{"formula": "4H-SiC", "case": "Ga–vacancy defect pair (Ga_Si–V_C), 4H host, defect charge -1, C site (C–Si 4 × 1.89 Å) and Si site (Si–C 4 × 1.89–1.90 Å)", "xc": "DFT (r2SCAN)", "remark": "such values missed their lab check", "initial-state C 1s core-level binding energy shift relative to the pristine crystal, averaged over 2 atoms at 2.5 Å from the defect center (lower value of 2 inequivalent site types at that distance) [eV]": -0.75, "initial-state chemical shift of the carbon 1s binding energy, referenced to the perfect lattice, for the atom with the higher value of 2 distinct kinds lying 2.5 Å from the centre of the defect [eV]": -0.45, "initial-state C 1s BE shift vs. pristine bulk (one atom at 3.1 Å from the defect center, lower-valued of 2 distinct environments there) [eV]": 0.00, "initial-state chemical shift of the carbon 1s binding energy, referenced to the perfect lattice, for the atom with the higher value of 2 distinct kinds lying 3.1 Å from the centre of the defect [eV]": 0.06, "C 1s core-electron binding energy shift ΔCEBE referenced to defect-free bulk (initial-state model, mean of 2 atoms at a distance of 3.3 Å from the defect centre) [eV]": -0.46, "C 1s binding energy shift relative to defect-free bulk in the initial-state approximation (single atom 3.7 Å from the defect centre) [eV]": -0.01}